First-principles data

AuAg4In [Pm] by optB88-vdW -> density of states within about 0.4 eV of the Fermi energy 0.285 states/eV per atom
BaSr2NiO4 [C2/c], P = 2.5 GPa by rigid-ion Morse (force field) (remark: without LO-TO splitting) -> highest optical phonon frequency at Γ 680 1/cm
YGa6AlN8 [P-42m] by PBEsol -> bulk modulus B 175 GPa
Ti3S2Se4 [P3m1] by OFR2 -> calculated band gap 0.0 eV
BaGaN [P4/nmm] by MACE-MPA-0 (machine-learned potential) -> lowest zone-center optical phonon frequency (negative if imaginary) 38.74 1/cm
Hf3W3Ge2Si [P-62m] by rev-vdW-DF2 (remark: doubtful: it includes the strain energy of another functional's geometry) -> heat of formation -0.4 eV per atom
Hf2AlSi2 [Immm] by HSE06 -> lowest zone-center optical phonon frequency (negative if imaginary) 95.86 1/cm
Ag4O3 [I41/amd], fixed Cu4O3 cell by r2SCAN -> lowest zone-center optical phonon frequency (negative if imaginary) -182.2 1/cm